First-principles data

DFT-PBEsol run on hexagonal Hf3Zr3GaSb2 (hafnium zirconium gallium antimonide) (space group #189), (10-10) face, t_film = 13.0 Å finished: electron work function = 3.77 eV
r²SCAN-L run on hexagonal AsBaGe (space group #187), (11-20) face, t_film = 18.3 Å finished: electron work function = 3.15 eV
rMS-RPBEl run on Sc2AgGa2 (space group C2/m), (010) surface, 4.2 Å film finished: electron work function = 3.69 eV
DFT (LDA) run on rhombohedral BaIrGa2 intermetallic (space group #166), (11-20) face, t_film = 12.8 Å finished: electron work function = 2.86 eV
DFT-PBEsol run on monoclinic Ag2Al intermetallic (space group #12), (100) face, t_film = 9.9 Å finished: electron work function = 4.42 eV
DFT (LDA) run on tetragonal Sc2CuGa2 intermetallic (space group #127), (100) face, t_film = 9.7 Å finished: electron work function = 3.23 eV
DFT-PBEsol run on monoclinic BaGaSnSb3 (barium gallium tin antimonide) (space group #11), (010) face, t_film = 9.0 Å finished: electron work function = 3.98 eV
DFT-PBEsol run on rhombohedral BaRhAg2In4 intermetallic (space group #166), (11-20) face, t_film = 9.2 Å finished: electron work function = 3.74 eV
DFT-r2SCAN run on V5MoMn4 (space group P4/mmm), (101) surface, 5.6 Å film finished: electron work function = 4.00 eV
DFT-HSE06 run on hexagonal WRu5 intermetallic (space group #189), (10-10) face, t_film = 12.2 Å finished: electron work function = 4.41 eV
DFT-PBEsol run on tetragonal TaNbSn intermetallic (space group #107), (100) face, t_film = 5.3 Å finished: electron work function = 4.02 eV
DFT-HSE06 run on hexagonal GdPtP (gadolinium platinum phosphide) (space group #187), (11-20) face, t_film = 6.2 Å finished: electron work function = 3.99 eV
DFT-HSE06 run on tetragonal Hf4AlP (hafnium aluminum phosphide) (space group #97), (100) face, t_film = 13.1 Å finished: electron work function = 3.09 eV
TM run on Ta2Te3, Se substituting for Te (site 1 of 3) in a sheet, 1 in 18 finished: electron work function = 4.27 eV
DFT-r2SCAN run on tetragonal NbCu2 intermetallic (space group #139), (110) face, t_film = 9.6 Å finished: electron work function = 4.24 eV
DFT-HSE06 run on orthorhombic Hf2CuSi4 (hafnium copper silicide) (space group #63), (001) face, t_film = 5.5 Å finished: electron work function = 4.39 eV
r²SCAN+rVV10 run on orthorhombic Ni2InSn2 intermetallic (space group #59), (100) face, t_film = 8.8 Å finished: electron work function = 4.51 eV
DFT-HSE06 run on tetragonal Ag3Cu2 intermetallic (space group #129), (101) face, t_film = 11.2 Å finished: electron work function = 4.15 eV
DFT-HSE06 run on hexagonal LaAg2Sn intermetallic (space group #194), (10-10) face, t_film = 12.4 Å finished: electron work function = 3.13 eV
DFT-r2SCAN run on Pd2AuIn2 intermetallic, (100)-cut slab, ~11 Å thick, indexed on the ordered crystal's axes, outermost In replaced by Sn finished: electron work function = 4.53 eV
DFT-r2SCAN run on Au3Ga2Al, (001) film, about 10 Å thick ({001} on the underlying tetragonal axes), with Ag for the outermost Au (remark: doubtful) finished: electron work function = 3.59 eV
DFT-PBEsol run on cubic CrIr3 intermetallic (space group #221), (311) face, t_film = 3.4 Å finished: electron work function = 4.92 eV
DFT (LDA) run on tetragonal BaPd2GaSb (barium palladium gallium antimonide) (space group #129), (100) face, t_film = 4.6 Å finished: electron work function = 3.02 eV
optB88-vdW run on cubic platinum digermanide (PtGe2) (space group #225), (111) face, t_film = 10.4 Å finished: electron work function = 4.49 eV